Crystal, Symmetry, System, Theory, Remark, Work function [eV]
orthorhombic AuCu4, "Immm, no. 71", "(010) surface, 3.5 Å thick layer", r2SCAN+D4, doubtful, 4.5
tetragonal Al2GaMn, "I4/mmm, no. 139", "(100) surface, 3.7 Å thick layer", PBEsol+SOC, -, 4.1
In2MgSc3, -, "(110)-oriented slab, thickness t ≈ 8 Å", r²SCAN, -, 4.0
orthorhombic CaCuIrLa, "Amm2, no. 38", "(110) surface, 8.6 Å thick layer", HSE, -, 3.0
tetragonal AgAuBaGe2, "I-4m2, no. 119", "(100) surface, 9.1 Å thick layer", r²SCAN, -, 3.7
orthorhombic Ga2GePd8, "Immm, no. 71", "(010) surface, 10.5 Å thick layer", r²SCAN, -, 4.8
cubic TaW, "Fd-3m, no. 227", "(110) surface, 4.5 Å thick layer", GGA-PBEsol, -, 4.6
hexagonal Ag3Au2Y3, "P-62m, no. 189", "(10-10) surface, 6.4 Å thick layer", HSE, -, 3.3
tetragonal GeHfTa, "I4/mmm, no. 139", "(001) surface, 14.6 Å thick layer", HSE, doubtful, 3.2
tetragonal Ir3Zn, "I4/mmm, no. 139", "(100) surface, 9.6 Å thick layer", r²SCAN, -, 5.3
tetragonal BaGe2Mg2, "I4/mmm, no. 139", "(100) surface, 9.2 Å thick layer", GGA-PBEsol, -, 3.2
tetragonal AgMgZr, "P4/nmm, no. 129", "(110) surface, 11.6 Å thick layer", r²SCAN, -, 4.0